{"compound": "tetragonal Ti2N", "space_group": "P4_2/mnm, no. 136", "system": "I bound to the Ti vacancy, I at Ti vacancy, 8 Ti and 2 N neighbours, host N displaced off lattice sites, vacancy formation included, I2 gas and elemental Ti references", "method": "RPBE on rescaled r2SCAN geometries", "remark": "not checked against measurements", "energy of solution ΔE_sol (ZPE not included) [eV]": 5.23, "energy of dissolution (r2SCAN ZPVE included) [eV]": 5.25}